cubic niobium (Im-3m, no. 229), Cr_{Nb} / r²SCAN / partial charge on chromium from Bader analysis: -0.20 e / atomic magnetic moment of chromium: 2.78 μB / defect relaxation volume: -3.6 Å^3 / shortest chromium-niobium distance: 2.84 Å
ScAl (Pm-3m), Cr on Sc's site / r²SCAN / partial charge on chromium from Bader analysis: -0.13 e / atomic magnetic moment of chromium: 3.54 μB / defect relaxation volume: -6.5 Å^3 / shortest chromium-aluminum distance: 2.75 Å / shortest chromium-scandium distance: 3.39 Å